{"compound": "breaking of the Si-C bond by H2O attack on SiF₃-CH₃ (a molecular model of low-k organosilicate) in aqueous media", "system": "no further explicit waters, etchant at 1 mol/L, direct path with no adduct", "method": "DLPNO-CCSD(T)/CBS//B3LYP-D4 plus ωB97M-V/SMD solvation", "remark": "this method missed its lab check", "overall free-energy barrier ΔG‡ (25 °C, largest climb from the reactants or any earlier minimum) [kJ mol⁻¹]": 207.1, "per-bond log10 TST rate (rate in s⁻¹) in water alone at T = 25 °C": -23.5}
{"compound": "gas-phase dissociative electron attachment e⁻ + SiMe(OEt) → Si(OEt)⁻ + CH3", "method": "r²SCAN-D4//ωB97X-D3(BJ)", "remark": "not checked against measurements", "thermochemical onset at 0 K [eV]": 2.29}
{"compound": "Cu(111) (clean surface)", "system": "reaction Hf(OtBu)4 → C16H35HfO4* + H* (by C-H scission; Hf(OtBu)4 = tetrakis(tert-butoxo)hafnium), 1.48 nm² cell, gas at 10 Pa", "method": "transition-state theory on rev-vdW-DF2//r²SCAN+rVV10", "remark": "this method missed its lab check on sticking probabilities; assumes that the H is carried off", "log10(net TOF / s⁻¹) at 150 °C, without competing reactions": -9.0, "log10(net TOF / s⁻¹) at 250 °C, without competing reactions": -8.3, "log10(net TOF / s⁻¹) at 350 °C, without competing reactions": -7.8, "log10(net TOF / s⁻¹) at 450 °C, without competing reactions": -7.5}
{"compound": "bare Mo(110)", "system": "ordered monolayer of the phosphonic acid C12H11O3P (R-PO(OH)2 → RPO3H* + ½ H2, R = biphenyl-4-yl), 4.09 molecules per nm², 2 per cell", "method": "rev-vdW-DF2", "remark": "this kind of calculation missed its lab check; such tilts were far too large", "mean θ_tilt (tail axis to surface normal) [deg]": 12.5}